DFT results

[HSE06 on r2SCAN geometries] amorphous 1:1:2 indium-gallium-zinc oxide, Zn atom (bonded to 5 O; to 4 O without the defect; 2.65 Å from the defect) at interstitial H (charge +1; as a hydroxyl; nearest metals Zn at 2.5 Å, Zn at 2.6 Å, In at 2.7 Å, In at 2.8 Å and Ga at 2.9 Å) (remark: such values missed their lab check; a learned potential made the glass; includes a lasting rearrangement of the glass): ⁶⁷Zn quadrupolar coupling constant C_Q = -31.9 MHz
[r2SCAN ΔSCF on r2SCAN+rVV10 geometries] CH₃-terminated amorphous SiO₂ (4.1 Si-CH₃ nm⁻²), surface O atom (bonded to 2 Si, and to Hf of the adsorbate; 2.4 Å below the adsorbate-free surface's top heavy atom) beside intact adsorbed Hf(OMe)4, coverage 0.69 per nm² (remark: its lab check passed, but had no case like this; one small patch, and a learned potential made the glass): BE(O 1s) relative to E_vac of the surface prior to adsorption (single-line experimental calibration) = 537.23 eV, O 1s core-level shift with respect to the substrate line = -0.11 eV, O 1s BE shift from the substrate line (initial-state part only) = 0.28 eV, final-state contribution to the O 1s core-level shift relative to the substrate peak = -0.39 eV
[HSE06 on r2SCAN+rVV10 geometries] lanthanum-doped AlN, hexagonal BN-like polymorph with planarity enforced, 25% cation-site doping, stress-free, one quasi-random Al36La12N48 cell (remark: not checked against measurements): valence band edge relative to the wurtzite VBM, with levels aligned at the anions = 0.56 eV, CBM relative to wurtzite CBM (aligned at the anions) = -0.19 eV
[BEEF-vdW on rev-vdW-DF2 geometries] uncoated TiN(100) substrate, ordered monolayer of the thiol C18H38S (R-SH → RS* + ½ H2, R = octadecyl), 3.2 molecules per nm², 2 per cell (remark: this kind of calculation missed its lab check; such changes were mostly too negative): ΔΦ = 0.78 eV
[ωB97X-D3(BJ)] gas-phase silylation Ru(MeCp)2 + SiH4 → Ru(MeCp)(SiH3) + MeCpH, MeCpH: 1-methylcyclopentadiene: new Ru–Si bond length in the first product = 2.23 angstrom, Ru-Si Mayer BO (bond formed, product 1) = 1.12, Hirshfeld partial charge on the Ru atom of the first product = 0.19 e, r_H–C (new bond in product 2) = 1.11 angstrom, MBO(H–C) for the new bond in the second product = 0.92
[ωB97M-V//ωB97X-D3(BJ)] gaseous NbMe4, name: tetramethylniobium (remark: not checked against measurements): ionization energy without geometry relaxation = 6.51 eV, adiabatic ionization potential = 6.22 eV, VEA = 0.35 eV, electron affinity E(optimized neutral) − E(optimized anion) = 0.74 eV, negative-ion vertical detachment energy = 1.01 eV
[r²SCAN] InGaZnO₄ quenched into the amorphous state at 3 K ps⁻¹, Ga atom (bonded to 5 O; to 4 O without the defect; 2.34 Å from the defect) at interstitial H (charge +1; as a hydroxyl; nearest metals Ga at 2.3 Å, Ga at 2.4 Å, In at 2.6 Å, Ga at 3.0 Å and Ga at 3.0 Å) (remark: such values missed their lab check; a learned potential made the glass): ⁷¹Ga NMR quadrupolar coupling parameter C_Q = 21.0 MHz, EFG asymmetry parameter η = 0.79
[transition-state theory on r2SCAN+rVV10] bare Mo(110), reaction Et2S → C4H9S* + H* (by C-H scission; Et2S = diethyl sulfide), 1.12 nm² cell, gas at 10 Pa (remark: this method missed its lab check on sticking probabilities; assumes that the H is carried off): log10 of the net turnover frequency in s⁻¹ at 150 °C, neglecting competing reactions = 4.4, log10 of the net turnover frequency in s⁻¹ at 250 °C, neglecting competing reactions = 4.4, log10 of the net turnover frequency in s⁻¹ at 350 °C, neglecting competing reactions = 4.3, log10 of the net turnover frequency in s⁻¹ at 450 °C, neglecting competing reactions = 4.3
[HSE06+rVV10 on r2SCAN+rVV10 geometries] lone yttrium (Y) atom on free-standing monolayer h-BN with a six-atom vacancy (one ring) singly H-terminated at each of 6 rim atoms, where it lands, in a periodic sheet of 72 atoms: HOMO energy relative to the vacuum level on the atom's side = -3.53 eV, E_LUMO vs. vacuum level on the side with the atom = -1.97 eV
[HSE06] wurtzite AlN with Mg on 12.5% of the cation sites and Zr on 12.5% of the cation sites, with the dopants filling whole columns along c, stress-free, Al36Mg6Zr6N48 cell (remark: the same calculation in r2SCAN+rVV10 missed its lab check): basal-plane high-frequency permittivity ε_∞,11, 3 ∥ c = 4.55, high-frequency dielectric constant parallel to the c axis = 4.73
[r2SCAN+rVV10] bare InP (110) substrate, O atom (bonded to H and C; donating an H bond to O) of intact adsorbed acetylacetone (enol), coverage 0.68 per nm²: interatomic distance between bonded O and H atoms = 1.02 angstrom, interatomic distance between bonded O and C atoms = 1.32 angstrom, H···acceptor distance of the hydrogen bond donated to O = 1.52 angstrom, perpendicular height above the outermost heavy atom of the adsorbate-free substrate = 1.5 angstrom
[LDA] scandium-doped AlN, hexagonal BN-like polymorph with planarity enforced, 16.7% cation-site doping, stress-free, one quasi-random Al40Sc8N48 cell: lattice parameter a = 3.342 angstrom, c lattice parameter = 4.168 angstrom
[ωB97M-V//ωB97X-D3(BJ)] the gas-phase dissociation SiCl2(py)⁺ → SiCl2 + pyridine⁺, py: pyridine (remark: not checked against measurements): 0 K dissociation energy = 2.86 eV
[scalar-relativistic r2SCAN] an isolated pair of neutral He and Ge atoms, lowest electronic state found: ΔE from the lowest to the next-lowest electronic configuration found at R = 0.07 Å = 0.67 eV, ΔE from the lowest to the next-lowest electronic configuration found at R = 0.1 Å = 0.64 eV, ΔE from the lowest to the next-lowest electronic configuration found at R = 0.125 Å = 0.77 eV, ΔE from the lowest to the next-lowest electronic configuration found at R = 0.15 Å = 0.97 eV, ΔE from the lowest to the next-lowest electronic configuration found at R = 2.2 Å = 0.67 eV, ΔE from the lowest to the next-lowest electronic configuration found at R = 2.4 Å = 0.42 eV
[ωB97M-V//ωB97X-D3(BJ)] the gas-phase dissociative ionization e⁻ + TiClBr → TiBr⁺ + Cl + 2 e⁻ (remark: not checked against measurements): thermodynamic energy threshold E_thr at 0 K = 11.91 eV
[ωB97M-V/SMD//B3LYP-D4] the aqueous cleavage of the Si-O bond of Si(OSiH3)F2-OSiH3 (a cluster model of SiO2) by acetic acid, 3 further explicit waters, etchant at 1 mol/L, associative path (remark: this method missed its lab check): gas-phase electronic energy component of the Gibbs free energy of activation at 25 °C = 4.0 kJ/mol, continuum solvation contribution to the Gibbs energy of activation at 25 °C = 7.9 kJ/mol, ZPE contribution to ΔG‡ at 25 °C = 5.3 kJ/mol, ΔH‡_thermal (25 °C, excl. ZPE) = -1.1 kJ/mol, entropic contribution (−TΔS‡) to the Gibbs free energy of activation at 25 °C = 61.1 kJ/mol